{"formula": "WAl5", "sg": "P6_322", "case": "0.2 at% W above stoichiometry", "xc": "PBEsol + dilute-defect thermodynamics", "remark": "the same calculation in r2SCAN missed its lab check on diffusion in compounds; a lower path may exist; may depend on the cell's size", "effective activation energy at 300 °C of diffusion by the W interstitial, formation plus migration (in the basal plane) [eV]": 5.65}